First-principles data

We ran DFT-PBEsol on hexagonal Pd$_5$Ga (#189) and found that its formation energy is -0.32 eV per atom.